{"formula": "GaAlAs₂", "sg": "P-4m2, #115", "xc": "PBEsol", "volume per atom [A^3/atom]": 23}
{"formula": "Sn₃Se₂Te", "sg": "P-3m1, #164", "xc": "PBEsol", "volume per atom [A^3/atom]": 28}